## H in W with 20 ppm Ru at 300 °C
DFT (PBE) results
binding energy to the trapping centre: 0.311 eV